When RuSi (Pm-3m) (in compression along [100], other stresses relaxed) is calculated with PBEsol (remark: not checked against measurements; in r2SCAN an instability sets in before the peak), the ideal compressive strength (first peak of the true stress) is 96.8 GPa and the engineering compressive strain at the peak stress is 16 %.
We ran HSE06 on a $\mathrm{W_{Zn}}$ center in cubic ordered ZnSe$_{0.25}$S$_{0.75}$ (No. 215) (alloy with ordered site occupancies) and found that its zero phonon line (electron capture at charge +2) is 1.60 eV, its relaxation energy (electron capture at charge +2) is 0.44 eV, its mean phonon energy (electron capture at charge +2) is 32 meV, its lower bound on the Huang Rhys factor (electron capture at charge +2) is 13.5, its classical barrier to nonradiative capture (electron capture at charge +2) is 0.77 eV and its emission peak if radiative (electron capture at charge +2) is 1.16 eV.
We ran HSE06 on r2SCAN geometries on an O atom (bonded to 3 Ga at 1.89 to 1.91 Å) in amorphous gallium zinc oxide with an atomic Ga:Zn ratio of 5:1 (defect-free, melt-quenched sample 4) (remark: such values missed their lab check; a learned potential made the glass) and found that its quadrupole coupling C_Q of ¹⁷O is 6.26 MHz.
When a shorted capacitor of polar (Pca21) Hf0.5Zr0.5O2 (001) between Si-ended CoSi2(001) electrodes (8 cation planes thick, ordered alloy, fluorite-type CoSi2 strained to fit the film, abrupt single-domain model, polarization counted from cubic fluorite, with 1 O added for each outermost cation at its top interface, polarized toward the top interface, planes counted from the interface that the polarization points away from) is calculated with r2SCAN+rVV10 (remark: not checked against measurements; the electrode is strained by up to 5.1%; an electrode reconstructed), the out-of-plane polar cation-anion offset in cation plane 8 is 0.27 Å.
When the band of the Ru-C stretch of CH3 bonded to Ru (one mode per cell) at the reacting site after the step Pt(MeCp)Me3 → Pt(MeCp)Me2* + Me* on Ru(0001) + 1/4 ML O (hcp hollows, 2×2) (computational cell 1.0 nm² in area) is calculated with rev-vdW-DF2 (remark: not checked against measurements; the product may have lower forms), the infrared intensity (per cell, field normal to the surface) is 0.5 km/mol.
We ran r2SCAN ΔSCF on r2SCAN+rVV10 geometries on an F atom (in F3S; bonded to S, and to Zr of the surface; F-S 1.86 Å, F-surface Zr 2.29 Å) of reacted SF4 (split into F3S (on O and Zr) and F (on Zr)) on ZrO$_2$($\bar{1}$11) (monoclinic, clean surface) (coverage 0.75 × 10¹⁴ cm⁻²) (remark: its lab check passed, but had no case like this; other products may be lower) and found that its core-level F 1s binding energy (from the vacuum level of the adsorbate-free surface, calibrated to one measured line) is 690.48 eV.
When an O atom (neighbours Zn at 2.04 Å (which has 5 O), In at 2.07 Å (4 O), In at 2.12 Å (5 O), Zn at 2.14 Å (5 O); 2.73 Å from the defect) at an O vacancy (charge 0; the missing O was bonded to 2 In and 1 Zn; nearest metals In at 1.7 Å, In at 2.2 Å, Zn at 2.4 Å, In at 3.0 Å and In at 3.1 Å) in amorphous multicomponent oxide with In, Ga and Zn cations in a mole ratio of 2:1:3 is calculated with LAK on r2SCAN geometries (remark: such values missed their lab check; a learned potential made the glass; the sign means little, as η is near 1), the quadrupole coupling C_Q of ¹⁷O is -3.31 MHz and the field-gradient asymmetry η is 0.99.
We ran r2SCAN on a (V_O + 2H) defect near the interface of HfO$_2$ with the Si(001) substrate (2.7 Å inside the amorphous HfO$_2$ layer from interface 1, the top (001) Si face) (remark: one site in one model; not checked against measurements) and found that its binding energy (positive if bound) relative to 2 free H atoms (charge +1 before and after) is 4.60 eV and its binding energy (positive if bound) relative to 2 free H atoms (charge 0 before and after) is 6.19 eV.
We ran r2SCAN ΔSCF on HSE06 geometries on an O atom (bonded to 3 Hf at 2.03 to 2.14 Å; 2.7 Å from the defect's centre; 4.0 Å into the amorphous HfO2 from the interface) at interstitial O (charge -2; 2.7 Å into the amorphous HfO2 from the interface) in a stack of amorphous HfO2 on amorphous In3GaZn2O8 (remark: atoms' shifts narrowly missed their lab check; one small model of the interface; includes a wider rearrangement of the stack; atoms move off their sites) and found that its core-level O 1s binding-energy shift (relative to the mean line inside the amorphous HfO2 without the defect) is -0.76 eV.
We ran r2SCAN molecular dynamics on one impact of a neutral 15 eV Ar atom on TiN(100) surface without adsorbates (normal incidence, aimed 0.1 Å from the highest atom (N), path passing 0.10 Å from N at the top and 0.10 Å from Ti 2.2 Å below the top, slab at 0 K) (remark: not checked against measurements; one trajectory, not a mean) and found that its number of the slab's bonds left broken is 0.00.
When 4H-SiC (P63mc) at a substitutional Mg doping level of 7.6×10²⁰/cm³ (1.56% of Si lattice sites) (periodically repeated neutral dopants, k site coordinated by 4 C, r2SCAN lattice constants of the pristine host, site symmetry 3m, no SOC) is calculated with HSE06 on r2SCAN geometries (remark: not checked against measurements; another form is close in energy, and other methods may prefer it), the shift of the valence band edge on doping (aligned at the host's cores) is -0.030 eV, the spectral weight kept by the valence band edge is 82 %, the share of the valence band edge on Mg is 0.5 %, the spin splitting of the valence band edge (minority minus majority) is -0.101 eV, the shift of the conduction band edge on doping (aligned at the host's cores) is 0.034 eV and the spectral weight kept by the conduction band edge is 99 %.
We ran PBEsol on the band of the rock of CH2 bonded to two C (mixed with the Si-O stretch of OH bonded to Ir and Si; bend of CH bonded to two C and Ir; the 2nd highest in wavenumber of 5 such; one mode per cell) at the reacting site after the step O-H* + Ir(EtCp)(cod) → O-Ir(cod)* + EtCpH (cod = 1,5-cyclooctadiene) on Q³ α-cristobalite SiO$_2$(101) surface (4.9 SiOH nm⁻²) (computational cell 1.6 nm² in area) (remark: such values missed their lab check in r2SCAN+rVV10; another conformer than in r2SCAN+rVV10; the product may have lower forms) and found that its harmonic wavenumber is 821 cm-1.
We ran transition-state theory on r2SCAN+rVV10 with PBEsol's prefactor on a single Mn adatom at a close-packed step of Ta(110) (remark: this method missed its lab check on barriers; functionals disagree on its spin; the slab's magnetism may be an artefact) and found that its rate per path of descending the step by a hop (25 °C) is 0.0064 s⁻¹, its rate per path of descending the step by a hop (100 °C) is 5.5 s⁻¹, its rate per path of descending the step by a hop (250 °C) is 12000 s⁻¹ and its rate per path of descending the step by a hop (400 °C) is 880000 s⁻¹.
We ran r2SCAN on an As vacancy near the interface of Al$_{0.25}$Ga$_{0.75}$As strained in-plane to the GaAs(001) lattice (6.4 Å into the GaAs from interface 1, at a site bonded to 4 Ga, Fermi level at the VBM of GaAs, against grey As) (remark: one site in one model; the defect moves or rebonds away from this site; not converged with the cell's size; not checked against measurements) and found that its formation energy (charge -2) is 4.90 eV and its formation energy (charge -3) is 5.40 eV.
When a Ga atom (with a share of the trapped electrons; neighbours O at 1.88, 1.90 and 1.94 Å; nearest metal Ga at 2.37 Å; 1.02 Å from the defect) at an O vacancy with one H 3.0 Å away (charge -1; as H on metal; the missing O was bonded to 3 Ga; the metals nearest to the vacant site are Ga at 1.0 Å, Ga at 1.8 Å, Ga at 2.5 Å, Ga at 3.0 Å and Ga at 3.2 Å) in glassy Ga$_2$O$_3$ is calculated with HSE06 on r2SCAN geometries (remark: such values missed their lab check; a learned potential made the glass; metals trap two of the electrons; includes a lasting rearrangement of the glass), the quadrupole coupling C_Q of ⁷¹Ga is -26.0 MHz and the field-gradient asymmetry η is 0.73.
We ran DD-r2SCAN on $\mathrm{Lu_{Hf}}$-$\mathrm{F_{O}}$ in baddeleyite-type HfO$_2$ (lowest-energy structure taken separately for each charge) (remark: the supercell may bias an open shell's anisotropy; not checked against measurements) and found that its slope of the formation energy with tensile biaxial strain in the (001) plane (charge +1, Fermi level at the valence band top) is -86 meV/% and its slope of the formation energy with tensile strain under uniaxial stress along [100] (charge +1, Fermi level at the valence band top) is -10 meV/%.
We ran HISS on an O vacancy with added H near the SiO$_2$/Si(001) interface (d$_{int}$ = 5.3 Å (in a-SiO$_2$, from interface #1)) (remark: one site in one model; shallow levels aren't counted) and found that its stable charge with the Fermi level at the VBM of Si is 1 e and its stable charge with the Fermi level at the CBM of Si is 0.00 e.
When the reaction Ir(cyclo[CCHCHCHCH])(CH2CHCHCH2)* → Ir(CH2CHCHCH2)* + cyclo[CCHCHCHCH]* on Ir(111) is calculated with harmonic transition-state theory on optB88-vdW//rev-vdW-DF2 (remark: the same calculation in rev-vdW-DF2 missed its lab check on barriers; an adsorbate's ring lies on the surface, and has nearly left its metal; the saddle has no imaginary mode on a rigid slab), the log10 of the forward rate constant in s⁻¹ (200 °C) is 2.3, the log10 of the forward rate constant in s⁻¹ (300 °C) is 4.3 and the log10 of the forward rate constant in s⁻¹ (400 °C) is 5.7.
We ran r2SCAN+rVV10 on 4-atom Re nanocluster on bare Si-Co-Si-terminated CoSi$_2$(111) (remark: this method missed its lab check; reactions weren't searched for, so a lower one may exist) and found that its energy of a form that breaks surface bonds, relative to the lowest intact form is -1.27 eV.
When $\mathrm{H_{i}}$-$\mathrm{Sn_{C}}$ in cubic C (No. 227) (total magnetic moment 0 μB for q = +1 and 1 μB for q = 0) is calculated with r2SCAN (remark: the pair isn't bound at some charges; such energies were too low in their lab check), the vertical emission energy if radiative (electron capture at charge +1) is 1.44 eV, the vertical photoionization energy (electron release from charge 0) is 3.73 eV, the vertical emission energy if radiative (hole capture at charge 0) is 0.63 eV and the vertical photoionization energy (hole release from charge +1) is 2.92 eV.
We ran r2SCAN on As on N's site next to P on N's site in wurtzite GaN (P63mc) (charge 0, C1 symmetry, atom: the defect's P, with 4 Ga as neighbours) and found that its single-atom (Einstein) wavenumber (stiffest axis, with all other atoms held) is 454 cm-1, its single-atom (Einstein) wavenumber (middle axis, with all other atoms held) is 441 cm-1 and its single-atom (Einstein) wavenumber (softest axis, with all other atoms held) is 428 cm-1.
We ran PBEsol on HSE06 geometries on $\mathrm{Ti_{Hf}}$-$\mathrm{B_{Si}}$ in tetragonal HfSiO$_4$ (No. 141) (charge 0, spin 1/2, about Cs symmetry, nucleus: Si with 4 O at 1.61 to 1.63 Å, 3.87 Å from the atom with the most spin) (remark: a lower, rearranged state exists) and found that its net spin on the atom (in its Voronoi cell) is 0.000 electrons.
When SiH$_2$FN(CH$_3$)$_2$ + HF → SiHF$_2$N(CH$_3$)$_2$ + H$_2$ (gas-phase protonolysis) is calculated with ωB97X-D3(BJ), the reaction entropy at 298 K and 1 bar is -18.0 J/(mol K) and the zero-point contribution to the reaction enthalpy is -11.8 kJ/mol.
We ran LAK on r2SCAN geometries on a Ga atom (bonded to 4 O; 2.87 Å from the defect) at an O vacancy with one H 2.3 Å away (charge -1; as H on metal; the missing O was bonded to 3 In; the metals nearest to the vacant site are In at 1.5 Å, In at 1.9 Å, In at 2.3 Å, In at 3.1 Å and In at 3.5 Å) in amorphous multicomponent oxide with In, Ga and Zn cations in a mole ratio of 10:1:1 (remark: such values missed their lab check; a learned potential made the glass; it may ionize in a larger cell; metals trap two of the electrons, and in HSE06 such forms are almost never as stable as charge +1) and found that its quadrupole coupling C_Q of ⁷¹Ga is -10.0 MHz.
When an ordered monolayer of the aminosilane C10H16F9NSi (O-H* + R-SiMe2(NMe2) → O-SiMe2R* + HNMe2, R = 1H,1H,2H,2H-perfluorohexyl) on (0001) face of beta-Si$_3$N$_4$ covered with 6.0 OH and 6.0 NH per nm² (2 molecules/nm², 1 per cell) is calculated with rev-vdW-DF2 (remark: this kind of calculation missed its lab check), the monolayer thickness (from the uncoated surface's top atom to the molecules', not counting H) is 8.6 Å.
When the reaction W((CH3)3CN)2(N(CH3)2)2(g) + 12 H2O(g) → W(s) + 12 CO(g) + 27 H2(g) + 2 N2(g) is calculated with ωB97M-V with measured sublimation enthalpies (remark: this method missed its lab check), the reaction enthalpy at 298 K is 18.71 eV.
When isolated In(ads) at step B (triangular microfacet) of Rh(111) is calculated with r2SCAN+rVV10 (remark: the slab's magnetism may be an artefact), the energy at the step's foot relative to the terrace is -0.742 eV.
When an O atom (neighbours Zn at 1.91 Å (which has 4 O), In at 2.07 Å (5 O), In at 2.15 Å (4 O); 3.46 Å from the defect) at an O vacancy (charge 0; the missing O was bonded to 3 In and 1 Zn; nearest metals In at 1.9 Å, In at 2.2 Å, Zn at 2.5 Å, In at 2.6 Å and Ga at 3.2 Å) in amorphous multicomponent oxide with In, Ga and Zn cations in a mole ratio of 4:1:1 (1 eV line broadening, absolute energy scale set by the measured peak of ZnO) is calculated with r2SCAN with half a core hole (remark: such values missed their lab check; a learned potential made the glass), the onset of the O K-edge absorption (where the cross-section reaches 0.25 Mb) is 530.75 eV, the centroid of the O K-edge absorption (over 528 to 548 eV) is 538.25 eV, the peak energy of the O K-edge absorption (1st of 3 peaks) is 534.3 eV, the peak energy of the O K-edge absorption (2nd of 3 peaks) is 536.4 eV and the peak energy of the O K-edge absorption (3rd of 3 peaks) is 539.3 eV.
We ran harmonic transition-state theory on r2SCAN+rVV10//rev-vdW-DF2 on the bond-breaking step MoF$_6$* → MoF$_5$* + F* on boron-precovered molybdenum (321), 16.2 B nm⁻² (slab area 1.11 × 10⁻¹⁴ cm² per cell) (remark: the same calculation in rev-vdW-DF2 missed its lab check on clean surfaces' barriers; the surface itself rearranges; the search may have missed a lower arrangement of the layer; DFT didn't follow the whole path; may be too fast, as any rise to the separated fragments isn't counted) and found that its log10 of the forward rate constant in s⁻¹ (200 °C) is 0.3, its log10 of the forward rate constant in s⁻¹ (300 °C) is 2.3, its log10 of the forward rate constant in s⁻¹ (400 °C) is 3.7 and its log10 of the reaction probability per collision from the gas (300 °C) is 0.0.
When gaseous Lu(OH) (name: hydroxolutetium) is calculated with binary-encounter-Bethe (BEB) theory on G0W0 levels//ωB97X-D3(BJ) (remark: not checked against measurements), the electron-impact ionization rate coefficient (Maxwellian electrons, kT = 2 eV) is 1.7e-15 m³/s, the electron-impact ionization rate coefficient (Maxwellian electrons, kT = 3 eV) is 7e-15 m³/s, the electron-impact ionization rate coefficient (Maxwellian electrons, kT = 5 eV) is 2.5e-14 m³/s and the electron-impact ionization rate coefficient (Maxwellian electrons, kT = 10 eV) is 7.9e-14 m³/s.
When MgZnO$_2$(Pmc21):Sb_Zn 6.25%, 1.3×10²¹ cm⁻³ (chemically ordered alloy, neutral supercell dopants, host r2SCAN lattice constants, m site symmetry, SOC neglected) is calculated with HSE06 on r2SCAN geometries (remark: not checked against measurements; another form is close in energy, and other methods may prefer it; the Fermi level is uncertain), the Fermi level above the conduction band edge is 0.724 eV.
We ran PBEsol on the Σ7(321)[$\bar{1}$11] symmetric tilt GB of CsCl-type RuAl with Co replacing Al (number of solute atoms per unit GB area = 1.0 nm⁻²) and found that its magnetic moment of the Co solute is 1.20 μB.